Simulation summary

HSE run on LiNaO2Zn (#156), -3.6% axial strain in the [0001] direction finished: mean ε_trans = 0.848 %
HSE run on MgGa2HfO6 (R3), -1.5% uniaxial strain along [0001] finished: mean ε_trans = 0.329 %
GGA-PBEsol run on layered CrLiO2, -0.8% axial strain in the [0001] direction (remark: not the ground state) finished: mean ε_trans = 0.111 %
HSE06+D3 run on Sb4S3Se2Te (P3m1), +1.5% uniaxial strain along [1-100] finished: mean ε_trans = -0.417 %
GGA-PBEsol run on CdGd3O (#166), -2% axial strain in the [0001] direction finished: mean ε_trans = 0.547 %
r²SCAN run on AlMg2Ni (#194), -1.5% axial strain in the [1-100] direction finished: mean ε_trans = 0.479 %
HSE run on Ge3N8Si3 (#146), -1.5% axial strain in the [0001] direction finished: mean ε_trans = 0.302 %
r²SCAN run on Ge5SeSnTe5 (#8), +3% axial strain in the [001] direction (remark: doubtful: the cells may differ in a second way, such as a distortion that only some of them made, so their differences needn't come from the stated change) finished: mean ε_trans = -2.567 %
r²SCAN run on Ru2RhNi2Ga5 (R-3m), -0.5% uniaxial strain along [0001] finished: mean ε_trans = 0.142 %
r²SCAN run on AlIrO4 (#109), +1% axial strain in the [110] direction finished: mean ε_trans = -0.383 %
HSE run on Cs2GeCl5Br (I4mm), -1.5% uniaxial strain along [001] finished: mean ε_trans = 0.471 %
r2SCAN+D3(BJ) run on 1T-NbS2, -1% axial strain in the [11-20] direction finished: mean ε_trans = 0.204 %
r²SCAN run on In3N2Sb (#157), +1% axial strain in the [0001] direction finished: mean ε_trans = -0.298 %
r²SCAN run on MgPt4Sn2Sr (#166), +1% axial strain in the [0001] direction finished: mean ε_trans = -0.180 %
r²SCAN run on Rb2CoF4 (I4/mmm), +2% uniaxial strain along [110] finished: mean ε_trans = -0.502 %
r²SCAN run on CdMg2O7Zn4 (#160), -3% axial strain in the [0001] direction finished: mean ε_trans = 0.924 %
r²SCAN run on GeSi5 (#164), +2% axial strain in the [0001] direction finished: mean ε_trans = -0.298 %
r²SCAN run on PTa (#109), +0.8% axial strain in the [110] direction finished: mean ε_trans = -0.207 %
HSE run on MgSe2Te4Zn5 (#156), +0.75% axial strain in the [1-100] direction finished: mean ε_trans = -0.214 %
r²SCAN run on calcite-type BFeO3, -1% axial strain in the [0001] direction finished: mean ε_trans = 0.208 %
HSE run on Mg3Zn3S4Se2 (P3m1), -2% uniaxial strain along [1-100] finished: mean ε_trans = 0.648 %
GGA-PBEsol run on V2IrNi2Si4 (P3m1), +1% uniaxial strain along [0001] finished: mean ε_trans = -0.346 %
r²SCAN run on Ca2Ge3InIr4 (#115), -3.6% axial strain in the [001] direction finished: mean ε_trans = 1.540 %
r²SCAN run on MAX-phase CGaTi2, +1.2% axial strain in the [0001] direction finished: mean ε_trans = -0.200 %
r²SCAN run on C3MoTaTi (#156), -2% axial strain in the [0001] direction finished: mean ε_trans = 0.536 %
HSE run on Li2NaRh3S6 (#148), +1.6% axial strain in the [0001] direction finished: mean ε_trans = -0.264 %
HSE run on Al2Te3 (#109), +2.4% axial strain in the [110] direction finished: mean ε_trans = -0.906 %
GGA-PBEsol run on Mn3Ge (P63/mmc), +1.6% uniaxial strain along [1-100] finished: mean ε_trans = -0.515 %
r²SCAN run on AlB2-type B2Zr, +2% axial strain in the [0001] direction finished: mean ε_trans = -0.363 %
HSE06+D3 run on As2F2O6Zr (#164), -1.2% axial strain in the [0001] direction finished: mean ε_trans = 0.086 %
r²SCAN run on Mo2V3 (#166), -1.5% axial strain in the [11-20] direction finished: mean ε_trans = 0.583 %
r²SCAN run on Ge4Ni4Pt3 (#156), +2.4% axial strain in the [0001] direction finished: mean ε_trans = -0.751 %